formula  case  method  remark  result
amorphous In-Ga oxide (In:Ga = 2:1)  In atom (bonded to 5 O and 1 H; to 6 O without the defect; 2.21 Å from the defect) at an O vacancy holding one H (charge +1; as H on metal; the missing O was bonded to 2 In and 2 Ga; nearest metals Ga at 1.8 Å, In at 2.2 Å, Ga at 2.3 Å, In at 2.4 Å and Ga at 3.4 Å)  LAK on r2SCAN geometries  such values missed their lab check, which had only other elements; a learned potential made the glass; the structure isn't a minimum in HSE06  ¹¹⁵In quadrupolar coupling constant C_Q -185 MHz
amorphous In-Zn-O with In:Zn = 5:1  In atom (bonded to 5 O; 3.31 Å from the defect) at interstitial H (charge -1; as H on metal; nearest metals Zn at 1.7 Å, In at 2.0 Å, Zn at 2.5 Å, Zn at 3.2 Å and In at 3.3 Å)  r2SCAN  such values missed their lab check, which had only other elements; a learned potential made the glass; usually not the lowest form at this charge  ¹¹⁵In quadrupolar coupling constant C_Q 112 MHz; quadrupolar asymmetry 0.21